V_{Se}× (next to 3 Pb and 3 Sn) in Pb₂SnSeTe₂ (P1) (24-atom supercell, referenced to the pure elements) was studied in DFT (r2SCAN) (remark: doubtful: it includes the strain energy of another functional's geometry), where its formation energy equals 2.33 eV. Within PET-OMat-S (machine-learned potential), V_{Ge}× (9-fold site) in BaPd₆Ge₄ (P6̄m2) (33-atom supercell, referenced to the pure elements) is found to have a formation energy of 1.97 eV. V_{Si}× (site 2 of 4) in TiNi₃Si₄ (Pm) (32-atom supercell, referenced to the pure elements) was studied in r2SCAN+rVV10, where its formation energy equals 0.61 eV. Within hybrid DFT (HSE06), V_{S}× (site 2 of 3) in Ag₃GeS₄ (Pmn2₁) (32-atom supercell, referenced to the pure elements) (remark: doubtful: it includes the strain energy of another functional's geometry) is found to have a formation energy of -0.06 eV. Within optB88-vdW, V_{Ba}× in Ba₂AuAg₃Sn₄ (P4̄m2) (30-atom supercell, referenced to the pure elements) (remark: doubtful: it includes the strain energy of another functional's geometry) is found to have a formation energy of 3.65 eV. Within DFT (r2SCAN), Ca_{Pd}× (10-fold site) in Ca₂Pd₆As₃ (P31m) (33-atom supercell, referenced to the pure elements) is found to have a formation energy of -0.13 eV. Within r2SCAN+SOC, a neutral Sn-on-Pd antisite in SrPdSn3 (I4mm) (25-atom cell, from the pure elements) (remark: doubtful: it includes the strain energy of another functional's geometry) is found to have a formation energy of 2.55 eV. Within BEEF-vdW, Pd_{Pt}× (next to 4 Pd and 8 Pt) in Pt₆PdNi (P4/mmm) (32-atom supercell, referenced to the pure elements) (remark: doubtful: it includes the strain energy of another functional's geometry) is found to have a formation energy of -0.03 eV. Within hybrid DFT (HSE06), Cr_{S}× (next to 2 Cr, 1 Ga and 1 Mn) in Mn₂Cr₃GaS₈ (R3̄m) (28-atom supercell, referenced to the pure elements) (remark: doubtful: it includes the strain energy of another functional's geometry) is found to have a formation energy of 6.44 eV. V_{H}× in phosphonium bromide (P4/nmm) (48-atom supercell, referenced to the pure elements) was studied in vdW-DF-cx (remark: doubtful: it includes the strain energy of another functional's geometry), where its formation energy equals 1.48 eV. A neutral As-on-In antisite in In3Ga4As7 (R3) (28-atom cell, from the pure elements) was studied in DFT-PBEsol, where its formation energy equals 1.65 eV. Snᵢ× in Sn₂Ge₄SeTe₅ (Pm) (48-atom supercell, referenced to the pure elements) was studied in SCAN+rVV10 (remark: doubtful: it includes the strain energy of another functional's geometry), where its formation energy equals 0.74 eV. Within DFT (LDA), V_{As}× (site 3 of 4) in Ga₂AlAs₃ (R3) (48-atom supercell, referenced to the pure elements) (remark: doubtful: it includes the strain energy of another functional's geometry) is found to have a formation energy of 3.45 eV. A neutral Cl-on-Au antisite in a sheet of AgAuCl4 (36-atom cell, from the pure elements) was studied in r2SCAN+D3(BJ)-ATM (remark: doubtful: it includes the strain energy of another functional's geometry), where its formation energy equals 2.57 eV. Within DFT (r2SCAN), V_{C}× (site 3 of 3) in TiTaNb₂C₃ (R3m) (28-atom supercell, referenced to the pure elements) is found to have a formation energy of 0.71 eV. Within BEEF-vdW, V_{Au}× (site 1 of 3) in Ca₂Au₄AgAl₃ (P4̄m2) (30-atom supercell, referenced to the pure elements) (remark: doubtful: it includes the strain energy of another functional's geometry) is found to have a formation energy of 0.84 eV. A neutral Th vacancy in BaThP2O8 (C2/c) (48-atom cell, from the pure elements) was studied in DFT-PBEsol, where its formation energy equals 18.58 eV. A neutral O interstitial in NbPt (P4/mmm) (32-atom cell, Nb-rich) was studied in DFT-PBEsol, where its formation energy equals -1.52 eV. A neutral O vacancy in LaTa4O12 (Im-3m) (34-atom cell, from the pure elements) was studied in DFT-PBEsol, where its formation energy equals 0.56 eV. Within r2SCAN+D4, a neutral Ar interstitial in NaSrCuF6 (P312) (27-atom cell, from the pure elements) is found to have a formation energy of 1.16 eV. Within MACE-MPA-0 (machine-learned potential), V_{In}× in Hf₃Rh₄In (R3̄m) (32-atom supercell, referenced to the pure elements) is found to have a formation energy of 1.75 eV. Within DFT (LDA), V_{Mo}× in Ta₂WMoN₄ (P2/m) (32-atom supercell, referenced to the pure elements) (remark: doubtful: it includes the strain energy of another functional's geometry) is found to have a formation energy of 1.49 eV. Se_{S}× (site 3 of 3) in ordered ZnS₀.₆₂₅Se₀.₃₇₅ (Pmm2) (32-atom supercell, referenced to the pure elements) was studied in AM05 (remark: doubtful: it includes the strain energy of another functional's geometry), where its formation energy equals 0.10 eV. A neutral Al vacancy (site 1 of 3) in Ga2Al3As4Sb (Imm2) (30-atom cell, from the pure elements) was studied in DFT-PBEsol, where its formation energy equals 3.71 eV.